Simulation summary

ordered Ba0.5Sr0.5ZrO3 (R3m, No. 160); HISS (remark: doubtful: the result may have an error that comes from the set-up or the analysis); electron effective mass m*: 0.59 m0
intermetallic YbGa2Al2 (I4/mmm, No. 139); r2SCAN-L; E_form: -0.44 eV per atom
intermetallic Fe6PdPt3Ni4 (P1, No. 1); DFT (PBEsol); E_form: -0.07 eV per atom
intermetallic CoZn (P4/mmm, No. 123); MS-PBEl (remark: doubtful: it relaxed to a cell whose proportions differ from the given one's by over 8%); mean atomic volume: 12.1 Å3/atom
Cu2CrSiSe4 (Pmn21, No. 31); MACE-MPA-0 (machine-learned potential); min. optical phonon freq. at Γ (imag. as negative): 29.48 1/cm
AuAg4 (Immm); r2SCAN meta-GGA; mean atomic volume: 17.3 Å3/atom
Sc4HfCd5 (P4/mmm); DFT (PBEsol); D(E) averaged from about 0.2 eV below to about 0.2 eV above E_F: 1.062 states/eV per atom; Hill-averaged shear modulus G_H: 34.57 GPa; modulus of elasticity (Hill average): 90.87 GPa; C11: 99.66 GPa; C12: 71.77 GPa; C13: 73.75 GPa
intermetallic Rh3Pt2 (R-3m, No. 166); TM (remark: doubtful: it includes the strain energy of another functional's geometry); E_form: 0.00 eV per atom
MnCN2 (P-6m2); DFT-LDA; net magnetic moment μ: 0.00 μB per atom
intermetallic Ru4Cu (Immm, No. 71); PET-OMat-S (machine-learned potential); E_form: 0.19 eV per atom
zirconium ditelluride (R-3m, No. 166); rSCAN; theoretical electronic band gap: 0.00 eV
tungsten triselenide (P4/mbm, No. 127); HSE06@PBE; theoretical direct gap E_g,dir: 1.433 eV